Computed values

According to r2SCAN meta-GGA, an In atom (bonded to 6 O; 2.56 Å from the defect) at interstitial H (charge -1; as a hydroxyl; nearest metals Zn at 2.4 Å, Zn at 2.5 Å, In at 2.6 Å, Zn at 3.0 Å and Ga at 3.4 Å) in amorphous-phase InGaZnO4 (remark: not checked against measurements; a learned potential made the glass; metals trap two of the electrons, and in HSE06 such forms are almost never as stable as charge +1; without the cell's charged background, about 0.2 eV higher per unit of positive charge; with the core hole its sign may differ) has an initial-state In 1s core-level binding energy shift relative to the In average in the defect-free film of -0.14 eV and an initial-state In 1s core-level binding energy shift relative to the same atom in the defect-free structure of -0.51 eV.